LaIBr₂ [Cmc2₁, no. 36], uniaxial strain ∥ [100]: -1%; CHGNet 0.3.0+D3(BJ) (machine-learned potential) (remark: doubtful: it relaxed to a cell whose proportions differ from the given one's by over 8%); strain-induced change in total energy 0.212 meV per atom; uniaxial stress σ (positive in tension) -0.207 GPa
Mg3HgS4 [P-43m], -2.25% uniaxial strain along [001]; PET-OMAD-S (machine-learned potential); strain-induced change in total energy 0.896 meV per atom; uniaxial stress σ (positive in tension) -0.534 GPa
AgHg₂BSe₄ [I4̄, no. 82], ε_biax = +0.8% in the (001) plane; r2SCAN meta-GGA; strain-induced change in total energy 0.546 meV per atom; mean biaxial stress (tension positive) 0.448 GPa
LiLa₂CuO₂S₂ [P4̄m2, no. 115], ε_biax = +1.6% in the (100) plane; DFT (PBEsol); strain-induced change in total energy 4.256 meV per atom; mean biaxial stress (tension positive) 2.524 GPa
ordered In₀.₂₅Ga₀.₇₅P₀.₇₅Sb₀.₂₅ [P3m1, no. 156], ε_biax = +0.8% in the (112̄0) plane; r²SCAN+D3(BJ)-ATM+SOC; strain-induced change in total energy 1.396 meV per atom; mean biaxial stress (tension positive) 1.190 GPa
MgZnSeS [P1], -2.4% biaxial strain in the (001) plane; DFT-LDA; strain-induced change in total energy 6.698 meV per atom; mean biaxial stress (tension positive) -2.147 GPa
MgCd₃Hg₂S₆ [P3m1, no. 156], uniaxial strain ∥ [112̄0]: -0.8%; r2SCAN meta-GGA; strain-induced change in total energy 0.236 meV per atom; uniaxial stress σ (positive in tension) -0.377 GPa
cinnabar (mercury sulfide), ε_biax = +2% in the (0001) plane; PET-OMAD-S+D3(BJ) (machine-learned potential); strain-induced change in total energy 2.438 meV per atom; mean biaxial stress (tension positive) 0.881 GPa
WAl₅ [R32, no. 155], uniaxial strain ∥ [11̄00]: +3.6%; EAM (force field) (remark: doubtful: it relaxed to a cell whose proportions differ from the given one's by over 8%); strain-induced change in total energy 3.886 meV per atom; uniaxial stress σ (positive in tension) 1.615 GPa
Sr2CaPbTe4 [P2/m], +1.5% uniaxial strain along [001]; DFT (PBEsol); strain-induced change in total energy 1.084 meV per atom; uniaxial stress σ (positive in tension) 0.680 GPa
BeZnSe₂ [P3m1, no. 156], -4.5% [0001] uniaxial strain, lateral dimensions fixed; DFT (PBEsol); strain-induced change in total energy 21.04 meV per atom; uniaxial stress σ (positive in tension) -7.739 GPa
Mg3TaN3 [Cmcm], +1% biaxial strain in the (100) plane; MACE-MPA-0 (machine-learned potential); strain-induced change in total energy 0.830 meV per atom; mean biaxial stress (tension positive) 1.003 GPa
zircon-type hafnium silicate, +1.5% [001] uniaxial strain, lateral dimensions fixed; r²SCAN+rVV10; strain-induced change in total energy 3.667 meV per atom; uniaxial stress σ (positive in tension) 7.178 GPa
In5PSb4 [R3m], +3% biaxial strain in the (0001) plane, other dimensions held; HISS; strain-induced change in total energy 21.54 meV per atom; mean biaxial stress (tension positive) 3.297 GPa
BaLaNO [R3m, no. 160], ε_biax = +1.5% in the (101̄0) plane; AM05; strain-induced change in total energy 3.712 meV per atom; mean biaxial stress (tension positive) 2.087 GPa
Cu₂CdHfSe₂Te₂ [Fmm2, no. 42], ε_biax = -0.5% in the (001) plane; r2SCAN meta-GGA; strain-induced change in total energy 0.234 meV per atom; mean biaxial stress (tension positive) -0.277 GPa